HSE12s run on La3Y2LuSe3S3 (Cm) finished: volume = 24 A^3/atom